At the PET-OMat-S (machine-learned potential) level, trigonal Pt3Ti3Ge2Si (space group No. 156) (+1% biaxial strain in (0001), no Poisson relaxation) shows an energy relative to the unstrained cell of 3.990 meV/atom and a mean in-plane stress, positive in tension of 3.523 GPa.

At the RPBE level, CoAu2Cu (space group C2/m) shows a lowest optical phonon at the zone centre (negative if imaginary) of 85.49 cm⁻¹.

At the DFT (PBEsol) level, orthorhombic ordered Ta0.5Nb0.5Bi (space group No. 44) shows a lowest optical phonon at the zone centre (negative if imaginary) of 81.19 cm⁻¹.

At the DFT (PBEsol) level, wurtzite AlSb (space group No. 186) (ε_biax = -0.75% in the (10-10) plane) shows an energy relative to the unstrained cell of 1.162 meV/atom and a mean in-plane stress, positive in tension of -0.822 GPa.